With HISS, we obtain for MgCdCo2O4 [R3m, rhombohedral] (remark: not the ground state) a net spin moment of 0.8 μ_B/atom.

With MACE-MPA-0+D3(BJ) (machine-learned potential), we obtain for Mg2AlGa3O8 [R-3m, rhombohedral] a formation energy of -2.6 eV/atom.